First-principles data

With ωB97M-V//ωB97X-D3(BJ), we obtain for gaseous ScCp2⁻ (anion of: bis(cyclopentadienyl)scandium) (remark: a ground state's spin is unsure; more diffuse functions might bind the anion more; the ion is at best metastable) a spin multiplicity of the ground state of 3.

Calculations on a Hf atom (in Cl3Hf; bonded to 3 Cl, and to 3 O of the surface) of reacted HfCl4 (split into Cl3Hf (on Hf and O) and Cl (on Hf)) on hydroxylated m-HfO$_2$($\bar{1}$11) with terminal and bridging OH coverages of 2.3 and 2.3 nm⁻² (θ = 0.76 nm⁻²) with PBEsol ΔSCF on r2SCAN+rVV10 geometries (remark: its lab check passed, but had no case like this; other products may be lower; less sure for a transition metal in a compound) yield a ΔBE(Hf 4f7/2) vs. the substrate peak of 0.55 eV.

With LC-ωPBE-D3(BJ)/SMD//B3LYP-D4, we obtain for hydrolytic cleavage of the zirconium–oxygen bond of the ZrO$_2$ model compound ZrF$_3$-OZr(OH)$_3$ by H2O in an aqueous medium (hydrolysis in pure water, 3 additional explicit water molecules) (remark: this method missed its lab check; includes the metal's uptake of water; the metal may hold too few waters; forms with a further bridge, which can be much lower, were left out) a ΔG(separated reactants → reactant complex) at 25 °C of -81.7 kJ mol⁻¹, a transition-state Gibbs energy with respect to the separated reactants (Zr–O scission, 25 °C) of -33.9 kJ mol⁻¹ and a relative Gibbs energy of the post-reaction complex (25 °C, separated reactants as zero) of -69.8 kJ mol⁻¹.

Calculations on gaseous RuOF2 (10 Pa in a N$_2$ background of 100 Pa) with unimolecular rate theory on ωB97M(2)//PBE0-D3(BJ) (remark: the same calculation in ωB97M-V missed its lab check on main-group rates; the fastest channel needs a change of spin, so may be far slower; a ground state's spin is unsure) yield a log10(k$_{max}$ / s⁻¹) for total one-step unimolecular decomposition at 100 °C, with k$_{max}$ an upper bound of -43.4, a log10(k$_{max}$ / s⁻¹) for total one-step unimolecular decomposition at 200 °C, with k$_{max}$ an upper bound of -31.6, a log10(k$_{max}$ / s⁻¹) for total one-step unimolecular decomposition at 300 °C, with k$_{max}$ an upper bound of -23.9 and a log10(k$_{max}$ / s⁻¹) for total one-step unimolecular decomposition at 400 °C, with k$_{max}$ an upper bound of -18.6.

With CCSD(T)//ωB97X-D3(BJ), we obtain for the splitting of a free SrH$_2$ molecule into neutral SrH and H fragments (remark: not checked against measurements) an energy required to break the bond at T = 0 K of 2.38 eV.

With r2SCAN on r2SCAN+rVV10 geometries, we obtain for an N atom (bonded to 2 C and Hf) of intact adsorbed HfCp(NMe2)3 on bare RuAl(110) (coverage 1.00 per nm²) (remark: partly dissociated, with a bond stretched by over 18%; at best metastable, as a reacted form is lower; the hole is probably overscreened in this small cell; a charge-transfer final state, so the main line may lie higher) a net Bader charge of the core-ionized nitrogen atom, core-hole charge included of -1.19 e and a screening electrons gained by the adsorbate with the core hole (Bader count, which overstates charge transfer) of 0.77.

With HSE06 hybrid DFT, we obtain for a Si vacancy near the SiO$_2$/4H-SiC(0001) and (000-1) interfaces (6.4 Å from the SiO$_2$/4H-SiC(000$\bar{1}$) interface (C face, interface 2), on the SiC side, site bonded to 4 C) (remark: one site in one model; the defect moves or rebonds away from this site) a net spin magnetic moment in charge state +1 of 1 Bohr magnetons, a smallest C-C interatomic distance across the vacant site (charge state +1) of 1.55 Å and a largest Hirshfeld atomic magnetic moment, on C, in charge state +1 of 0.47 Bohr magnetons.

With B2GP-PLYP-D3(BJ)//ωB97X-D3(BJ), we obtain for the gas-phase DEA channel BBr$_3$(py) + e⁻ → BBr$_3$⁻ + py (py: pyridine) (remark: not checked against measurements) a 0 K thermochemical limit for the reaction of 0.42 eV.

With ωB97M-V//ωB97X-D3(BJ), we obtain for the gas-phase dissociation Pt(CO)2(CNMe) → Pt(CO)2 + CNMe (CNMe: methyl isocyanide) (remark: not checked against measurements) an energy required to break the bond at T = 0 K of 1.13 eV.

Calculations on the reaction HF(g) → F(surface) + 1/2 H2(g) on molybdenum (110) surface with a half-monolayer (2×1) oxygen overlayer in threefold hollow sites, after adsorption of 7.2 fluorine atoms per square nanometer (lateral cell area of 1.12 nm²) with RPBE//r2SCAN+rVV10 (remark: r2SCAN+rVV10 missed its lab check; a rebuilt layer, which a real surface needn't reach) yield an avg. reaction energy, zero to current coverage of -0.56 eV.

With r2SCAN on HSE06 geometries, we obtain for the $\mathrm{As_{Si}}$-$\mathrm{V_{Si}}$ associate in 4H-SiC in P6$_3$mc, #186 (4H polytype, charge -2, spin 1/2, on the quasi-cubic site of Si and the quasi-cubic site of Si, about C1 symmetry, nucleus: C with 4 Si at 1.87 to 1.91 Å, 2.92 Å from the atom with the most spin) a net unpaired spin inside the atomic Voronoi polyhedron of 0.032 electrons.

With B2GP-PLYP-D3(BJ)//ωB97X-D3(BJ), we obtain for gaseous Mo(OH)3 (name: trihydroxomolybdenum) (remark: not checked against measurements; spin-contaminated) a VEA of 0.43 eV, an adiabatic EA of 0.68 eV and an anion vertical electron detachment energy (VEDE) of 0.82 eV.

Calculations on the reaction Al(C2H5)(EtCp)* → Al(C2H5)* + (EtCp)* on Al/Ni-terminated NiAl(110) with optB88-vdW//rev-vdW-DF2 (remark: the same calculation in rev-vdW-DF2 missed its lab check) yield an E$_a$ from the adsorbed reactant of 0.42 eV.

With r2SCAN with semicore states, we obtain for a Zn atom (bonded to 4 O at 1.95 to 2.01 Å) in amorphous In-Ga-Zn oxide (In:Ga:Zn = 3:1:2) (defect-free, quenched sample 5) (remark: such values missed their lab check; a learned potential made the glass; the sign means little, as η is near 1) a ⁶⁷Zn C_Q of -12.9 MHz.

With ωB97M-V//r2SCAN+rVV10, we obtain for the reaction Mo(CO)6 → Mo(CO)5* + CO on Cl/NH-terminated β-Si$_3$N$_4$(0001) (6.0 Cl nm⁻², 6.0 NH nm⁻²) (lateral cell area: 1.50 nm²) (remark: not checked against measurements) an energy change of reaction from isolated reactants to adsorbed products of 0.63 eV, a reaction energy from the separated reactants to the separated products of 0.77 eV and a product desorption energy of 0.15 eV.

With RPBE//r2SCAN+rVV10, we obtain for the reaction nPrCOOH → C4H7O2* + H* (by O-H scission; nPrCOOH = butanoic acid) on bare Cu(111) slab (lateral cell area: 0.88 nm²) (remark: r2SCAN+rVV10 missed its lab check on barriers) an activation barrier from the adsorbed state of 0.95 eV and an energy of the transition state with respect to the separated reactants of 1.21 eV.